First-principles data

1. Ti3O2 (R-3m): r2SCAN volume 11.2 Å³/atom
2. ordered Ba0.25Ca5.75ZrO8 (Cmmm): r²SCAN0 magnetic moment 0.00 μB/atom
3. Cd2GeTe4 (I-4): r²SCAN+rVV10 shear modulus 16 GPa, Young's modulus 41 GPa
4. Mg5PtV12O36 (P-1): G₀W₀@r²SCAN, before the exciton calculated band gap by G0W0, before the exciton 2.14 eV
5. Cu2SiSe2S (Cmc21): r²SCAN+rVV10 density 4.97 g/cm³, energy above competing phases 30 meV/atom, cohesive energy 3.99 eV/atom
6. V2Re (P-3m1), H at an interstitial site: r2SCAN change of the cell's net moment with one H atom added 0.00 μB
7. TlHf21Sb13N15 (R3): r2SCAN calculated band gap 0.00 eV
8. gallium sesquisulfide (Ga2S3) (I-4): r2SCAN density 3.40 g/cm³, energy above competing phases 7 meV/atom, cohesive energy 3.71 eV/atom [expt.: Ga2S3 (Cc): cohesive energy 3.92 eV per atom (heats of formation); Ga2S3 (hexagonal): density 3.7 g/cm³]
9. Co19Ir5(0001) slab (P-3m1): r2SCAN adsorption energy of H by r2SCAN -0.59 eV, adsorption energy of S by r2SCAN -1.89 eV, adsorption energy of H less that of S by r2SCAN 1.31 eV
10. ordered NaIn0.75Ga0.25GeSe4 (P-4): r²SCAN+rVV10 formation energy -0.70 eV/atom
11. Li8Zn2As2Se3 (R-3m): r²SCAN+rVV10 shear modulus 33 GPa, Young's modulus 79 GPa
12. MgInTe2(0001) slab (R-3m): r²SCAN+rVV10 ionization potential 6.32 eV